crystal; space group; theory; result
RbCu2TaSe4; Ama2; r²SCAN+rVV10; "electrons per atom (filled shells, Rb 4p) 6.0; band centre from the valence band top (filled shells, Rb 4p) -11.09 eV; electrons per atom (filled shells, Cu 3d) 9.7; band centre from the valence band top (filled shells, Cu 3d) -2.20 eV; electrons per atom (filled shells, Ta 5d) 3.9; electrons per atom (filled shells, Se 4p) 4.7"
RbCrP2Se5S2; C2; r²SCAN+rVV10 shifted to the HSE06 gap; "refractive index at long wavelengths 2.45; electronic permittivity 5.98; refractive index at 589 nm 2.66; birefringence at long wavelengths 0.225; birefringence at 589 nm 0.334; onset of direct absorption at 1 per μm 2.70 eV"
AgP3O9; C2221; r²SCAN; "largest spin moment within a sphere 0.72 μB; best other order less best altermagnet -77 meV per magnetic atom"
Ca2Ni7GaP3; I-4m2; r²SCAN; "nearest neighbours (Ni–P) 2.18 Å; nearest neighbours (Ni–Ga) 2.46 Å; nearest neighbours (Ni–Ni) 2.46 Å; nearest neighbours (Ca–P) 2.88 Å"